DFT results

Q: What does r2SCAN+rVV10 give for SnGeTe2 (R-3m) (remark: the crystal is unstable)?
A: The energy to give off solid Te is -0.01 eV per Te atom.

Q: What does r2SCAN+rVV10 give for monoclinic NaAsTe₂ (C2) (remark: the crystal is unstable)?
A: The energy to give off solid Te is 0.02 eV per Te atom.